At the DFT-r2SCAN level, ZnBe<sub>2</sub>Se<sub>2</sub>Te [I-4m2] shows a formation enthalpy of -0.72 eV atom⁻¹. At the MACE-MPA-0 (machine-learned potential) level, Ni<sub>8</sub>CoFeMn<sub>2</sub> [Fmmm] (remark: not the ground state) shows a formation enthalpy of -0.03 eV atom⁻¹. According to rev-vdW-DF2, ScLaC [Pmmn] (remark: doubtful: it includes the strain energy of another functional's geometry) has a formation enthalpy of -0.32 eV atom⁻¹. According to DFT-HSE06, SiGe<sub>2</sub>P<sub>4</sub> [Fd-3m] has a formation enthalpy of 0.25 eV atom⁻¹. According to MS1, Pt<sub>2</sub>Hf<sub>2</sub>Sr [I4/mmm] (remark: doubtful: it includes the strain energy of another functional's geometry) has a formation enthalpy of -0.89 eV atom⁻¹. According to DFT (LDA), WTa<sub>2</sub>CN<sub>2</sub> [Cm] (remark: doubtful: it includes the strain energy of another functional's geometry) has a formation enthalpy of -1.23 eV atom⁻¹. According to OFR2, AgMgSr<sub>2</sub> [P4mm] has a formation enthalpy of -0.08 eV atom⁻¹. According to DFT (LDA), Zn<sub>3</sub>Mg<sub>2</sub>SSe<sub>4</sub> [R3m] has a formation enthalpy of -0.90 eV atom⁻¹. At the vdW-DF-C09 level, Ti4V [I4/m] (remark: doubtful: it includes the strain energy of another functional's geometry) shows a formation enthalpy of 0.08 eV atom⁻¹. At the DFT-r2SCAN level, MgZnSe2 [R-3m] shows a formation enthalpy of -0.97 eV atom⁻¹. According to mBEEF, HfCa<sub>6</sub>Se<sub>2</sub>S<sub>6</sub> [Fm-3m] has a formation enthalpy of -2.21 eV atom⁻¹. At the RPA@r²SCAN level, AgPd<sub>3</sub> [Cmmm] shows a formation enthalpy of -0.04 eV atom⁻¹. According to DFT-PBEsol, Ga<sub>6</sub>PtNiCo<sub>4</sub> [I4/mmm] has a formation enthalpy of -0.37 eV atom⁻¹. At the DFT-r2SCAN level, WTi<sub>3</sub> [Amm2] shows a formation enthalpy of 0.05 eV atom⁻¹. At the DFT (LDA) level, Na<sub>4</sub>Br<sub>3</sub>Cl [Pm-3m] shows a formation enthalpy of -2.06 eV atom⁻¹. According to r²SCAN+SOC, InPdSr [P-6m2] has a formation enthalpy of -0.63 eV atom⁻¹. According to r²SCAN+rVV10, PbB2ZrS3O3 [P1] has a formation enthalpy of -1.83 eV atom⁻¹. At the TM level, Ga<sub>3</sub>Pd<sub>2</sub>Ca [P6/mmm] shows a formation enthalpy of -0.66 eV atom⁻¹. According to BLYP, Pb<sub>5</sub>Se<sub>4</sub>Te [C2/m] has a formation enthalpy of -0.59 eV atom⁻¹. According to DFT-PBEsol, LaRh2Zn2B [P4/mmm] has a formation enthalpy of -0.56 eV atom⁻¹. According to DFT-r2SCAN, Al<sub>4</sub>Ni<sub>3</sub>Ru [P4/mmm] has a formation enthalpy of -0.70 eV atom⁻¹. At the DFT-HSE06 level, AuSb [P2<sub>1</sub>/m] (remark: doubtful: it includes the strain energy of another functional's geometry) shows a formation enthalpy of 0.02 eV atom⁻¹. At the revTPSS level, Zn<sub>5</sub>Hg<sub>2</sub>MgSe<sub>8</sub> [P3m1] (remark: doubtful: it includes the strain energy of another functional's geometry) shows a formation enthalpy of -0.57 eV atom⁻¹. According to DFT (LDA), SrSc2O4 [Cmcm] (remark: doubtful: it includes the strain energy of another functional's geometry) has a formation enthalpy of -3.74 eV atom⁻¹.